{"compound": "ZnSnP2", "space_group": "P-4m2", "method": "DFT-LDA", "calculated band gap [eV]": 0.45, "lab value": "ZnSnP2 (I-42d): band gap = 1.66 eV"}
{"compound": "cubic Mg2Ge", "method": "WC", "remark": "doubtful: the gap is so narrow that the bands may be crossed or inverted", "calculated band gap [eV]": 0.08, "lab value": "band gap = 0.54 eV (antifluorite, 298 K)"}
{"compound": "RbH2I", "space_group": "Pmmn", "method": "DFT (PBEsol)", "calculated smallest direct gap [eV]": 4.301}
{"compound": "ZnIn2Se4", "space_group": "P-42m", "method": "optB88-vdW+U", "mean electron mass [electron masses]": 0.11}